DFT results

compound  method  Eckart tunneling coefficient of the highest-lying transition state at 100 °C  Eckart tunneling coefficient of the highest-lying transition state at 200 °C  Eckart tunneling coefficient of the highest-lying transition state at 300 °C  Eckart tunneling coefficient of the highest-lying transition state at 400 °C
protolysis MoO<sub>2</sub>I<sub>2</sub> + CH<sub>3</sub>CH(CH<sub>3</sub>)OH → MoO<sub>2</sub>(CH<sub>3</sub>CH(CH<sub>3</sub>)O)I + HI (gas phase)  ωB97M-V//ωB97X-D3(BJ)  1.5  1.3  1.2  1.1
abstraction In(CH<sub>3</sub>)<sub>3</sub>(g) + NH<sub>2</sub>(g) → In(CH<sub>2</sub>)(CH<sub>3</sub>)<sub>2</sub>(g) + NH<sub>3</sub>(g)  ωB97M-V//ωB97X-D3(BJ)  5.1  2.8  2  1.7
gas-phase protolysis Ti(CH3)2Cp2 + HCl → Ti(CH3)Cp2Cl + CH4  ωB97M-V//ωB97X-D3(BJ)  1.9  1.5  1.3  1.2
the gas-phase protolysis Nb(CH3)3Cl2 + HI → Nb(CH3)3ClI + HCl  ωB97M-V//ωB97X-D3(BJ)  1.1  1.1  1  1